First-principles data

α-Al2O3(0001) hydroxylated to 15.3 bridging OH/nm², reaction O-H* + GeCl4 → O-GeCl3* + HCl (first ligand exchange), slab area 1.37 nm² per cell / r2SCAN+rVV10 / d_Ge–O (newly formed bond, final state): 1.71 angstrom
α-cristobalite SiO2(101) with 4.9 single silanols per nm², reaction O-H* + GeF4 → O-GeF3* + HF (first ligand exchange), 1.63 nm² cell / r2SCAN+rVV10 / d_Ge–O (newly formed bond, final state): 1.71 angstrom / d_H–O (newly formed bond, final state): 0.97 angstrom